Relaxed structures from a DFT study of the etch step (*O)SiF3 + H2O(g) → *OH + SiF3(OH)(g) (H2O breaking the last Si-O back bond; once the site has reacted with 3 HF) on bare α-quartz SiO2(0001), closed by siloxane bridges

They can include metastable forms, forms that only their symmetry keeps from distorting, and reference structures, such as a clean host or a free molecule. Many lattices were held, and may come from another functional. Learned potentials proposed many of the starting structures, and made any amorphous part.

A slab (18 H, 77 O and 34 Si atoms), relaxed in r2SCAN+rVV10 with the first 56 atoms held:
129
Lattice="12.8783 0 0 -6.4392 11.153 0 0 0 27.5" pbc="T T F"
O 4.898 0.035 6
H 0.004 0.703 6.009
O 0.299 1.628 6
H 8.283 2.296 6.009
O 8.578 3.221 6
H 3.683 3.89 6.009
O 3.978 4.815 6
H -0.916 5.483 6.009
O -0.621 6.408 6
H 7.363 7.076 6.009
O 7.658 8.001 6
H 2.764 8.669 6.009
O 3.058 9.595 6
H -1.836 10.263 6.009
H 6.634 0.006 6.192
H 2.035 1.599 6.192
H 10.314 3.192 6.192
H 5.714 4.786 6.192
H 1.115 6.379 6.192
H -3.484 7.972 6.192
H 4.794 9.565 6.192
O 7.541 0.274 6.441
O 2.942 1.867 6.441
O -1.658 3.46 6.441
O 6.621 5.053 6.441
O 2.022 6.647 6.441
O -2.578 8.24 6.441
O 5.701 9.833 6.441
Si 4.106 0.968 7.098
Si -0.493 2.562 7.098
Si 7.786 4.155 7.098
Si 3.187 5.748 7.098
Si -1.413 7.341 7.098
Si 6.866 8.935 7.098
Si 2.267 10.528 7.098
O 9.677 0.513 7.697
O 5.077 2.107 7.697
O 0.478 3.7 7.697
O 8.757 5.293 7.697
O 4.157 6.887 7.697
O -0.442 8.48 7.697
O -5.042 10.073 7.697
O -0.869 1.538 8.291
O 7.41 3.131 8.291
O 2.81 4.724 8.291
O -1.789 6.317 8.291
O 6.49 7.911 8.291
O 1.891 9.504 8.291
O -2.709 11.097 8.291
Si 10.744 0.739 8.89
Si 6.144 2.333 8.89
Si 1.545 3.926 8.89
Si -3.054 5.519 8.89
Si 5.225 7.113 8.89
Si 0.625 8.706 8.89
Si -3.974 10.299 8.89
O 10.154 4.054 9.44
O 1.058 7.262 9.447
O -3.566 8.848 9.448
O 6.549 0.883 9.459
O 1.912 2.467 9.483
O 5.644 5.675 9.485
O 4.716 10.447 9.467
O 10.134 1.573 10.138
O 5.513 3.162 10.111
O 1.009 4.78 10.136
O -3.613 6.365 10.14
O 4.599 7.946 10.115
O 0.068 9.553 10.148
O -4.552 11.122 10.147
Si 1.89 1.461 10.734
Si 10.328 3.08 10.704
Si 5.569 4.65 10.724
Si 0.966 6.279 10.714
Si -3.628 7.864 10.721
Si 4.612 9.437 10.713
Si 0.053 11.057 10.735
O -1.056 3.36 11.242
H -0.436 2.598 11.278
O -0.374 6.401 11.615
O 5.183 0.004 11.692
O 7.738 0.316 11.689
O 0.556 1.515 11.692
O 3.093 1.836 11.73
O 4.278 4.774 11.7
O 6.864 4.889 11.659
O 2.195 6.607 11.713
O 7.931 7.95 11.663
O -2.393 8.254 11.689
O 3.31 9.556 11.675
O 5.873 9.746 11.677
O 9.342 3.365 11.941
H -0.707 4.047 12.65
Si -0.451 6.122 13.229
Si 7.883 0.39 13.307
Si 0.456 1.334 13.338
Si 4.249 4.605 13.324
Si 7.026 4.981 13.276
Si 2.299 6.659 13.332
Si 7.905 7.738 13.283
Si -2.26 8.284 13.31
Si 3.256 9.402 13.299
Si 6.024 9.777 13.289
Si -1.297 11.01 13.32
Si 3.194 1.897 13.353
Si 9.089 3.066 13.526
O -0.445 4.531 13.48
O 8.026 6.182 13.645
O 9.012 1.451 13.728
O 3.28 7.862 13.744
O -1.241 9.453 13.733
O -5.797 10.92 13.685
O -0.989 1.841 13.807
O 4.217 3.055 13.755
O 7.591 3.594 13.838
O -1.752 6.847 13.822
O 6.527 8.354 13.837
O 3.778 0.493 13.88
O 6.418 0.641 13.937
O 2.928 5.295 13.899
O 5.579 5.273 13.933
O 0.824 6.822 13.948
O -3.727 8.529 13.938
O 1.934 10.102 13.851
O 4.575 10.119 13.928
O 1.709 2.135 13.959
H 11.266 1.197 14.171
H -1.87 3.897 14.371
O 10.062 3.777 14.564

A slab (18 H, 77 O and 34 Si atoms), relaxed in r2SCAN+rVV10 with the first 56 atoms held:
129
Lattice="12.8783 0 0 -6.4392 11.153 0 0 0 27.5" pbc="T T F"
O 4.898 0.035 6
H 0.004 0.703 6.009
O 0.299 1.628 6
H 8.283 2.296 6.009
O 8.578 3.221 6
H 3.683 3.89 6.009
O 3.978 4.815 6
H -0.916 5.483 6.009
O -0.621 6.408 6
H 7.363 7.076 6.009
O 7.658 8.001 6
H 2.764 8.669 6.009
O 3.058 9.595 6
H -1.836 10.263 6.009
H 6.634 0.006 6.192
H 2.035 1.599 6.192
H 10.314 3.192 6.192
H 5.714 4.786 6.192
H 1.115 6.379 6.192
H -3.484 7.972 6.192
H 4.794 9.565 6.192
O 7.541 0.274 6.441
O 2.942 1.867 6.441
O -1.658 3.46 6.441
O 6.621 5.053 6.441
O 2.022 6.647 6.441
O -2.578 8.24 6.441
O 5.701 9.833 6.441
Si 4.106 0.968 7.098
Si -0.493 2.562 7.098
Si 7.786 4.155 7.098
Si 3.187 5.748 7.098
Si -1.413 7.341 7.098
Si 6.866 8.935 7.098
Si 2.267 10.528 7.098
O 9.677 0.513 7.697
O 5.077 2.107 7.697
O 0.478 3.7 7.697
O 8.757 5.293 7.697
O 4.157 6.887 7.697
O -0.442 8.48 7.697
O -5.042 10.073 7.697
O -0.869 1.538 8.291
O 7.41 3.131 8.291
O 2.81 4.724 8.291
O -1.789 6.317 8.291
O 6.49 7.911 8.291
O 1.891 9.504 8.291
O -2.709 11.097 8.291
Si 10.744 0.739 8.89
Si 6.144 2.333 8.89
Si 1.545 3.926 8.89
Si -3.054 5.519 8.89
Si 5.225 7.113 8.89
Si 0.625 8.706 8.89
Si -3.974 10.299 8.89
O 10.177 4.046 9.409
O 4.727 10.439 9.44
O 6.536 0.881 9.469
O 1.959 2.475 9.459
O 5.625 5.659 9.453
O 0.993 7.242 9.46
O -3.541 8.867 9.488
O 10.157 1.574 10.139
O 5.54 3.164 10.128
O 0.986 4.75 10.148
O -3.632 6.361 10.134
O 4.621 7.945 10.127
O 0.069 9.549 10.148
O -4.595 11.139 10.125
Si 1.869 1.481 10.718
Si 10.254 3.092 10.707
Si 5.545 4.664 10.71
Si 0.96 6.254 10.727
Si -3.607 7.852 10.734
Si 4.643 9.449 10.703
Si 0.047 11.049 10.741
H -0.485 2.979 11.373
O -1.302 3.48 11.516
O 7.728 0.296 11.7
O 0.543 1.684 11.658
O 3.106 1.784 11.708
O 4.235 4.769 11.667
O 6.802 5.004 11.667
O -0.326 6.285 11.711
O 2.225 6.646 11.661
O 7.97 7.97 11.695
O -2.346 8.152 11.706
O 3.341 9.598 11.658
O 5.91 9.759 11.655
O -1.261 11.119 11.704
O 9.054 3.306 11.772
Si 7.883 0.369 13.317
Si 0.449 1.488 13.308
Si 3.222 1.885 13.324
Si 4.198 4.614 13.289
Si 6.941 5.058 13.281
Si -0.315 6.118 13.332
Si 2.36 6.748 13.273
Si 7.924 7.788 13.314
Si -2.207 8.205 13.323
Si 3.329 9.448 13.284
Si 6.067 9.887 13.266
Si -1.296 10.965 13.33
Si 8.944 3.075 13.377
O -5.77 11.06 13.587
O 8.939 1.505 13.723
O 4.235 3.066 13.717
O 7.969 6.223 13.7
O 3.406 7.885 13.68
O -1.217 9.401 13.734
O 7.503 3.661 13.825
O 2.86 5.314 13.843
O 3.791 0.486 13.887
O -0.931 1.909 13.95
O 1.76 2.228 13.928
O -0.094 4.605 13.853
O 5.49 5.342 13.924
O -1.699 6.755 13.862
O 0.907 7.027 13.909
O 6.6 8.489 13.869
O 1.989 10.102 13.857
O 4.621 10.174 13.912
O 6.417 0.584 13.959
H -1.244 2.831 13.995
O -3.655 8.473 13.977
O 10.11 3.796 14.236
H 0.748 4.424 14.291
H 10.099 4.758 14.313

A slab (18 H, 77 O and 34 Si atoms), relaxed in r2SCAN+rVV10 with the first 56 atoms held:
129
Lattice="12.8783 0 0 -6.4392 11.153 0 0 0 27.5" pbc="T T F"
O 4.898 0.035 6
H 0.004 0.703 6.009
O 0.299 1.628 6
H 8.283 2.296 6.009
O 8.578 3.221 6
H 3.683 3.89 6.009
O 3.978 4.815 6
H -0.916 5.483 6.009
O -0.621 6.408 6
H 7.363 7.076 6.009
O 7.658 8.001 6
H 2.764 8.669 6.009
O 3.058 9.595 6
H -1.836 10.263 6.009
H 6.634 0.006 6.192
H 2.035 1.599 6.192
H 10.314 3.192 6.192
H 5.714 4.786 6.192
H 1.115 6.379 6.192
H -3.484 7.972 6.192
H 4.794 9.565 6.192
O 7.541 0.274 6.441
O 2.942 1.867 6.441
O -1.658 3.46 6.441
O 6.621 5.053 6.441
O 2.022 6.647 6.441
O -2.578 8.24 6.441
O 5.701 9.833 6.441
Si 4.106 0.968 7.098
Si -0.493 2.562 7.098
Si 7.786 4.155 7.098
Si 3.187 5.748 7.098
Si -1.413 7.341 7.098
Si 6.866 8.935 7.098
Si 2.267 10.528 7.098
O 9.677 0.513 7.697
O 5.077 2.107 7.697
O 0.478 3.7 7.697
O 8.757 5.293 7.697
O 4.157 6.887 7.697
O -0.442 8.48 7.697
O -5.042 10.073 7.697
O -0.869 1.538 8.291
O 7.41 3.131 8.291
O 2.81 4.724 8.291
O -1.789 6.317 8.291
O 6.49 7.911 8.291
O 1.891 9.504 8.291
O -2.709 11.097 8.291
Si 10.744 0.739 8.89
Si 6.144 2.333 8.89
Si 1.545 3.926 8.89
Si -3.054 5.519 8.89
Si 5.225 7.113 8.89
Si 0.625 8.706 8.89
Si -3.974 10.299 8.89
O 10.195 4.047 9.405
O 4.71 10.435 9.442
O 6.55 0.885 9.465
O 1.941 2.479 9.467
O 5.629 5.664 9.463
O 0.99 7.245 9.471
O -3.556 8.854 9.47
O 10.179 1.584 10.144
O 5.529 3.163 10.122
O 0.935 4.755 10.139
O -3.619 6.355 10.142
O 4.596 7.939 10.118
O -4.581 11.13 10.125
O 0.085 9.559 10.154
Si 1.842 1.471 10.721
Si 10.313 3.101 10.709
Si 5.546 4.658 10.714
Si 0.934 6.268 10.747
Si -3.616 7.854 10.729
Si 4.613 9.44 10.698
Si 0.057 11.063 10.744
H -0.462 3.848 10.992
O -1.225 3.515 11.483
O 0.506 1.585 11.628
O 7.732 0.332 11.71
O 3.075 1.809 11.705
O 4.246 4.77 11.678
O 6.823 4.969 11.658
O -0.361 6.282 11.714
O 2.2 6.619 11.684
O 7.95 7.945 11.681
O -2.368 8.2 11.7
O 3.31 9.588 11.654
O 5.879 9.732 11.656
O -1.256 11.148 11.697
O 9.16 3.273 11.828
Si 0.406 1.43 13.249
Si 7.872 0.395 13.328
Si 3.161 1.895 13.325
Si 4.194 4.609 13.304
Si 6.955 5.03 13.271
Si 2.315 6.713 13.306
Si 7.907 7.767 13.301
Si -2.237 8.256 13.32
Si 3.28 9.434 13.279
Si 6.037 9.836 13.263
Si -1.314 11.007 13.325
Si 8.988 3.075 13.423
Si -0.396 6.097 13.352
O -5.819 11.011 13.623
O 4.186 3.061 13.731
O 7.979 6.202 13.694
O 3.338 7.886 13.696
O -1.243 9.446 13.735
O 8.967 1.495 13.773
O -1.024 1.91 13.805
O 7.521 3.634 13.815
O 3.762 0.501 13.875
O 1.682 2.178 13.909
H -0.961 3.998 13.896
O -0.203 4.61 13.886
O 2.885 5.323 13.874
O 5.511 5.305 13.926
O -1.747 6.817 13.867
O 0.856 6.97 13.919
O 6.554 8.429 13.852
O 1.958 10.118 13.859
O 4.586 10.164 13.906
O 6.403 0.625 13.957
O -3.701 8.51 13.956
H 11.325 1.266 14.289
O 10.078 3.866 14.324
H 9.838 4.77 14.564
